DFT results

According to SevenNet-l3i5 (machine-learned potential), W$_{3}$MoO$_{12}$ (#25) (biaxial ε$_{∥}$ = +1%, (010) plane) has a volume per atom of 14.7 Å³ per atom.